Computed values

DFT-r2SCAN run on GdCd2 (space group P6/mmm), (10-10) surface, ending in Cd over Gd finished: surface energy γ = 1.18 J m⁻²
DFT-HSE06 run on BaSrMnSe3 (space group Pnma, No. 62), (101) slab, Sr-terminated, with 2 Se and BaSe beneath, from the bulk band edges finished: E_vac − E_VBM = 3.89 eV
DFT-r2SCAN run on ordered Ba0.25Sr0.75TiO3 (space group P4/mmm, No. 123), neutral V_Sr defect, site 2g at 0 0 0.25, Sr-rich finished: formation energy of the unrelaxed defect = 10.52 eV
DFT-HSE06 run on Li2In2SiSe6 (space group Cc, No. 9), V_Si defect (remark: further charges may be stable) finished: (0/2+) thermodynamic transition level above the valence band edge = 0.99 eV, (0/2+) thermodynamic transition level below the conduction band edge = 1.46 eV, (2-/0) thermodynamic transition level above the valence band edge = 1.95 eV, (2-/0) thermodynamic transition level below the conduction band edge = 0.50 eV
r2SCAN with HSE06 band edges run on Ca3Al2As4 (space group C2/c, No. 15), Li_Ca defect, site 8f at 0.12 0.37 0.98 finished: (-/0) thermodynamic transition level above the valence band edge = 0.01 eV, (-/0) thermodynamic transition level below the conduction band edge = 1.72 eV
r2SCAN+rVV10 run on TlGdSe2 (space group R-3m, No. 166), neutral V_Se defect, Se-rich finished: formation energy of the unrelaxed defect = 4.59 eV, change in net magnetic moment = 0.0 μ_B
DFT-r2SCAN run on beta-diniobium carbide, neutral V_Nb defect, Nb-rich finished: formation energy of the unrelaxed defect = 5.21 eV, change in net magnetic moment = 0.0 μ_B
DFT-HSE06 run on MgSnAsP (space group I212121, No. 24), C_As defect (remark: further charges may be stable) finished: (-/+) thermodynamic transition level above the valence band edge = 0.13 eV, (-/+) thermodynamic transition level below the conduction band edge = 1.58 eV